| compound | symmetry | system | functional | computed band gap Eg [eV] |
|---|---|---|---|---|
| hexagonal Ca7Ni13 | P-6m2 | - | r2SCAN | 0.0 |
| Cs3Cd2VS6 | C2/c | start: HSE06 | GW (G0W0 from HSE06) | 2.7 |
| orthorhombic GdWC2 | Pnma | - | r2SCAN | 0.0 |
| Rb3NiO2 | P41212 | - | HSE06 | 2.4 |
| Ni2O | Imma | - | r2SCAN+U | 0.0 |
| tetragonal Li2Ba2O3 | I4/mmm | - | HSE06 | 3.4 |
| rhombohedral SrYMgZr2N5 | R3m | - | HSE06 | 1.5 |
| FeIn2AlO6 | P-6m2 | - | HSE06 | 3.1 |
| orthorhombic MgIn2SnO6 | Pcca | - | r2SCAN+rVV10 | 2.2 |
| monoclinic Sr2CoO4 | P21/c | - | HSE06 | 3.0 |
| orthorhombic ScAl3C3 | Pnma | - | HSE06 | 0.9 |
| K2Na2VMo3O12 | Fmmm | - | r2SCAN | 0.0 |